[DFT-PBE] Si₃Ge₂Sn (space group #44), -1% biaxial strain in the (001) plane: longest distance from Sn to its first shell of neighbours = 2.608 Å, strain normal to the (001) plane = 0.758 %
[DFT-PBEsol] SnSi₅Ge₆ (space group #5), +2% uniaxial strain along [010]: longest distance from Sn to its first shell of neighbours = 2.609 Å, mean transverse strain = -0.548 %
[rev-vdW-DF2] MgSn2GeO4 (space group Cm), at 0.5 GPa: longest distance from Sn to its first shell of neighbours = 2.358 Å, change in volume = -1.335 %
[DFT-PBEsol] Al2SnO5 (space group Cmcm): longest distance from Sn to its first shell of neighbours = 2.200 Å
[DFT-PBE] SnGeO4 (space group Cmmm), +1% uniaxial strain along [001]: longest distance from Sn to its first shell of neighbours = 2.101 Å, mean transverse strain = -0.354 %
[DFT-PBE] ordered Sn₀.₇₅Ge₀.₂₅O₂ (space group #71), +1.5% uniaxial strain along [010]: longest distance from Sn to its first shell of neighbours = 2.117 Å, mean transverse strain = -0.183 %
[DFT-PBE] SrPbSn₂O₆ (space group #38), -1.5% uniaxial strain along [010]: longest distance from Sn to its first shell of neighbours = 2.116 Å, mean transverse strain = 0.365 %
[DFT-PBE] ordered Sn₀.₃Ge₀.₃Si₀.₄ (space group #44), -0.75% uniaxial strain along [010]: longest distance from Sn to its first shell of neighbours = 2.791 Å, mean transverse strain = 0.195 %